DFT results

## CH3NC(CH2)O* + O* → CH3NC(CH)O* + OH* on Ru(10-11)
r2SCAN+rVV10//rev-vdW-DF2 results
remark: the same calculation in rev-vdW-DF2 missed its lab check
activation barrier from the separately adsorbed reactants: 1.50 eV